Ag(111) + 4.6 F/nm² (adsorbed on the bare surface), 0.86 nm² slab cell / r2SCAN+rVV10 (remark: from a provisional projection) / mean fluorine–silver ICOHP for added fluorine bound to 3 silver atoms in a face-centered cubic hollow site -0.83 eV / ICOBI_avg(F–Ag) for fcc-hollow F adatoms each bound to 3 Ag 0.11